DFT results

Crystal	System	Functional	Remark	Result
single Mo atom on S-deficient freestanding monolayer 1T-PtS2, one S atom removed from the top surface	-	rev-vdW-DF2 on r2SCAN+rVV10 geometries	the same calculation in r2SCAN+rVV10 missed its lab check	energy at the penetration transition state, referenced to the free atom -2.87 eV; energy difference between the penetration transition state and an adatom on the pristine sheet, positive if the transition state is higher -0.09 eV
HfO2:Mg (Pca2₁, 3.12% cation-site substitution, 1.56% of O sites vacant for charge balance)	(001) film biaxially strained by +3%, one Hf31MgO63 SQS, P reversal in 32 f.u., lowest path found, path unconstrained	LDA	not checked against measurements; the path passes a structure below both polar states; its saddle is one of uniform reversal	ΔE_sw (switching barrier) 12.3 meV per formula unit